Q: What does r²SCAN molecular dynamics give for the recoil ejection of Ag from the surface of clean Ag(111) (kick along the outward normal to the Ag atom, which has 9 Ag-Ag bonds to the surface and is outermost, 0.86 nm² cell at 0 K) (remark: not checked against measurements)?
A: The estimated outward kinetic energy Ek retained by the silver atom after ejection by a recoil of 3.86 eV is 0.18 eV and the estimated outward kinetic energy Ek retained by the silver atom after ejection by a recoil of 5.154 eV is 1.51 eV.